DFT results

We ran DFT (r2SCAN) on a 2D form of Sb2S3 (at the lattice parameters of Sb2Se3) and found that its mean distance to the nearest neighbour is 2.507 Å, its height between the outermost atoms is 4.828 Å and its mean distance from the S site to its first shell of neighbours is 2.792 Å.

We ran DFT (r2SCAN) on Ga5P4Sb (space group #160) (at the lattice parameters of Al5P4Sb) and found that its mean distance to the nearest neighbour is 2.390 Å and its mean distance from the Ga site to its 4 nearest neighbours is 2.433 Å.

When the cesium magnesium aluminum phosphide CsMgAlP2 (space group #12) (at the lattice parameters of CsCdAlP2) is calculated with DFT (r2SCAN), the mean distance to the nearest neighbour is 2.698 Å and the mean distance from the Mg site to its 8 nearest neighbours is 2.812 Å.

When Zr2TaTe6 (space group C2/m) (+1.5% shear strain between [100] and [010]) is calculated with r²SCAN+D3(BJ), the mean distance to the nearest neighbour is 2.844 Å, the shortest distance from Zr to its first shell of neighbours is 2.877 Å and the longest distance from Zr to its first shell of neighbours is 2.896 Å.

When the Hf-Pd-Ni-Al compound Hf2PdNi3Al2 (space group #156) (under uniaxial strain of -1.5% in the [11-20] direction, other dimensions fixed) is calculated with DFT (r2SCAN), the mean distance to the nearest neighbour is 2.485 Å, the shortest distance from Al to its first shell of neighbours is 2.414 Å and the longest distance from Al to its first shell of neighbours is 2.519 Å.

When BaHgAsF (space group #129) (at the lattice parameters of BaCdAsF) is calculated with DFT (r2SCAN), the mean distance to the nearest neighbour is 2.740 Å and the mean distance from the Hg site to its 8 nearest neighbours is 2.972 Å.

We ran r²SCAN+D3(BJ) on Ta2SnS4Se2 (space group #156) (+2.4% (0001) biaxial strain, out-of-plane dimension fixed) and found that its mean distance to the nearest neighbour is 2.578 Å, its shortest distance from Se to its first shell of neighbours is 2.684 Å and its longest distance from Se to its first shell of neighbours is 2.687 Å.

We ran DFT (r2SCAN) on Ca2HfNbSe6 (space group P4/mmm) (on the lattice of Sr2HfNbSe6) and found that its mean distance to the nearest neighbour is 2.764 Å and its mean distance from the Ca site to its 12 nearest neighbours is 3.630 Å.

When the Mg-Pd-Al compound Mg3Pd4Al2 (space group #164) (at the lattice parameters of Mg3Pd4Hg2) is calculated with DFT (r2SCAN), the mean distance to the nearest neighbour is 2.665 Å and the mean distance from the Al site to its 14 nearest neighbours is 2.967 Å.

When the titanium nickel gallium nitride Ti4NiGaN2 (space group #187) (under uniaxial strain of -1.5% in the [1-100] direction, other dimensions fixed) is calculated with DFT (r2SCAN), the mean distance to the nearest neighbour is 2.211 Å, the shortest distance from Ga to its first shell of neighbours is 2.754 Å and the longest distance from Ga to its first shell of neighbours is 2.973 Å.

When Nb3CrN4 (space group R-3m) (on the lattice of Hf3CrN4) is calculated with DFT (PBEsol), the mean distance to the nearest neighbour is 2.179 Å and the mean distance from the Nb site to its 6 nearest neighbours is 2.218 Å.

When the cadmium zinc oxide CdZnO2 (space group #156) (under uniaxial strain of +1% in the [1-100] direction, other dimensions fixed) is calculated with DFT (r2SCAN), the mean distance to the nearest neighbour is 2.041 Å, the shortest distance from Zn to its first shell of neighbours is 1.948 Å and the longest distance from Zn to its first shell of neighbours is 2.051 Å.

When the strontium lead selenide Sr4PbSe5 (space group #139) (at the lattice parameters of Sr4PbS5) is calculated with DFT (r2SCAN), the mean distance to the nearest neighbour is 3.011 Å and the mean distance from the Se site to its 6 nearest neighbours is 3.017 Å.

We ran DFT (r2SCAN) on Cd4SnS2Se3 (space group #166) (at the lattice parameters of Pb4SnS2Se3) and found that its mean distance to the nearest neighbour is 3.006 Å and its mean distance from the Cd site to its 6 nearest neighbours is 3.002 Å.

When Pt6GeSi2 (space group #69) (+1.6% (001) biaxial strain, out-of-plane dimension fixed) is calculated with DFT (r2SCAN), the mean distance to the nearest neighbour is 2.512 Å, the shortest distance from Si to its first shell of neighbours is 2.506 Å and the longest distance from Si to its first shell of neighbours is 2.514 Å.

We ran DFT (r2SCAN) on the indium sulfide In3S4 (space group #65) (at the lattice parameters of Sc3S4) and found that its mean distance to the nearest neighbour is 2.582 Å and its mean distance from the In site to its 6 nearest neighbours is 2.598 Å.

When AlBN2 (space group P3m1) (+1.5% biaxial strain in the (0001) plane, other dimensions held) is calculated with DFT (PBEsol), the mean distance to the nearest neighbour is 1.653 Å, the shortest distance from B to its first shell of neighbours is 1.521 Å and the longest distance from B to its first shell of neighbours is 1.521 Å.

When the barium strontium niobium oxide Ba3SrNb2O9 (space group #164) ([0001]–[11-20] shear strain: +2.25%) is calculated with DFT (r2SCAN), the mean distance to the nearest neighbour is 2.165 Å, the shortest distance from Nb to its first shell of neighbours is 1.887 Å and the longest distance from Nb to its first shell of neighbours is 1.901 Å.

When InGaCdO4 (space group R3m) (on the lattice of InGaZnO4) is calculated with DFT (r2SCAN), the mean distance to the nearest neighbour is 1.965 Å and the mean distance from the Cd site to its 4 nearest neighbours is 2.086 Å.

We ran DFT (r2SCAN) on the Zr-Ir-Pd-Al compound Zr3Ir2PdAl3 (space group #189) (at the lattice parameters of Zr3Co2PdAl3) and found that its mean distance to the nearest neighbour is 2.607 Å and its mean distance from the Ir site to its 9 nearest neighbours is 2.700 Å.

We ran DFT (PBEsol) on the magnesium cadmium tin oxide MgCd2Sn2O5 (space group #8) (at the lattice parameters of MgCd2Zn2O5) and found that its mean distance to the nearest neighbour is 2.019 Å and its mean distance from the Sn site to its 4 nearest neighbours is 2.228 Å.

When Mn2Co4SiGe (space group #123) (+2% (001) biaxial strain, out-of-plane dimension fixed) is calculated with DFT (r2SCAN), the mean distance to the nearest neighbour is 2.463 Å, the shortest distance from Co to its first shell of neighbours is 2.454 Å and the longest distance from Co to its first shell of neighbours is 2.891 Å.

When Mo2VReTe8 (space group Imm2) (+2% biaxial strain in the (010) plane, other dimensions held) is calculated with r²SCAN+rVV10, the mean distance to the nearest neighbour is 2.717 Å, the shortest distance from Re to its first shell of neighbours is 2.700 Å and the longest distance from Re to its first shell of neighbours is 2.709 Å.

We ran hybrid DFT (HSE06) on LaYbH2O4 (space group #6) (-2.4% (100) biaxial strain, out-of-plane dimension fixed) and found that its mean distance to the nearest neighbour is 1.607 Å, its shortest distance from Yb to its first shell of neighbours is 2.210 Å and its longest distance from Yb to its first shell of neighbours is 2.404 Å.